Simulation summary

Formula; Case; Functional; Remark; Charge state stable throughout the bandgap of 4H-SiC [e]
C_Si near the interface of SiO₂ with the polar (0001) and (000-1) faces of 4H-SiC; SiO₂/4H-SiC interface #1 (Si-face, (0001)), 1.3 Å on the amorphous SiO₂ side, bonded to 4 O; DFT-HSE06; "one site in one model; shallow levels aren't counted"; 0.00